BN in F-43m, C on N's site next to Mg on B's site, charge +1, spin 1/2, about C1 symmetry, nucleus: Mg with 3 N at 1.86 to 1.93 Å and 1 C at 1.92 Å, part of the defect, 1.93 Å from the atom with the most spin; PBEsol on HSE06 geometries (remark: probably depends on the cell's size; the isotropic part lacks core polarization); A_iso(²⁵Mg) 3.69 MHz; b(²⁵Mg) = (A∥ − a)/2 -1.51 MHz
magnesium monoxide, substitutional Li impurity at the Mg site neighboring a substitutional N impurity at the O site, charge +3, spin 1/2, about Cs symmetry, nucleus: Mg with 6 O at 2.03 to 2.42 Å, 3.23 Å from the atom with the most spin, mean of 2 alike; PBEsol on HSE06 geometries (remark: the isotropic part lacks core polarization); A_iso(²⁵Mg) -0.36 MHz; b(²⁵Mg) = (A∥ − a)/2 -0.17 MHz